DFT results

r²SCAN+D3(BJ)-ATM gives TiAl2BaO6 (R32, rhombohedral) a hole mass (harmonic mean over directions) of 1.008 m_e.